Tb2SnS5 (space group Pbam)
functional: r2SCAN with spin–orbit coupling
remark: The undoped crystal's own electrons and holes change the coefficient by 10 μV/K or more up to 10¹⁹ per cm³ at 600 K and up to 10²⁰ at 900 K, and the second set's often at heavier doping and lower temperature too. Those values, of which some even have their sign reversed, hang on the gap, and on giving electrons and holes the same relaxation time. r2SCAN usually makes a gap too narrow. In the DFT code and without spin-orbit coupling, HSE06 gives these bands a gap of 0.93 eV
c-axis electrical conductivity per relaxation time σ/τ of the undoped material at 300 K: 0.00031 ×10¹⁸ per Ω m s
c-axis electrical conductivity per relaxation time σ/τ of the undoped material at 600 K: 0.086 ×10¹⁸ per Ω m s
c-axis electrical conductivity per relaxation time σ/τ of the undoped material at 900 K: 0.74 ×10¹⁸ per Ω m s